At the HSE06 level, ludlockite PbFe4As10O22 (remark: not the ground state) shows a max. atomic spin moment m_s of 4.205 μ_B. According to r2SCAN, FeIr2 [C2/m] (spin-parallel state) has a max. atomic spin moment m_s of 3.139 μ_B.